DFT results

- CrB-type YGe (Cmcm): DFT-PBEsol calculated E_gap 0.00 eV [lab value: band gap 0 eV (metallic, no gap)]
- SrCuTeF (P4/nmm), +2.4% uniaxial strain along [100]: rev-vdW-DF2 energy difference ΔE with respect to the unstrained lattice 2.513 meV per atom, σ (uniaxial, tension positive) 1.692 GPa